Calculations on Sc2AlN3 in Immm with LAK yield an orientationally averaged effective hole mass (harmonic average) of 0.429 m_0.

Calculations on Fe6Co2PtNi3 in Pm ((001)-plane biaxial strain: +2.4%) with SevenNet-0 (machine-learned potential) yield a cell volume per atom of 12 A^3/atom.